1. ZnNi₂Zr₂Ge in Amm2: DFT (PBE) E_form -0.47 eV per atom
2. TaMoN in R3m: r2SCAN meta-GGA (remark: doubtful: it includes the strain energy of another functional's geometry) E_form -0.57 eV per atom
3. WNiGe in P4/nmm: MACE-MPA-0 (machine-learned potential) E_form 0.02 eV per atom
4. AlGaNP in R3m: r2SCAN meta-GGA E_form -0.52 eV per atom
5. ordered Sn₀.₅Si₀.₅O₂ in Cc: r2SCAN meta-GGA E_form -2.23 eV per atom
6. Mo₂Zr₄BN in P3̄m1: DFT (PBE) E_form -0.30 eV per atom
7. WRb₂Cl₆ in Fm3̄m: DFT (PBE) E_form -1.36 eV per atom [experiment: formation enthalpy -1429 kJ/mol (single crystal, 298 K)]
8. Hf3ZrO8 in C222: DFT (PBEsol) E_form -3.62 eV per atom
9. ReSSe in P-6m2: DFT-LDA (remark: doubtful: it includes the strain energy of another functional's geometry) E_form -0.29 eV per atom
10. WMoSb2 in P-6m2: rSCAN E_form 0.47 eV per atom
11. Al₃Cu₈Ni in I4̄m2: r2SCAN meta-GGA (remark: doubtful: it includes the strain energy of another functional's geometry) E_form -0.23 eV per atom
12. ceria (CeO2) in Fm-3m: MACE-MPA-0 (machine-learned potential) E_form -3.62 eV per atom [experiment: formation enthalpy -1082.8 kJ/mol (298 K)]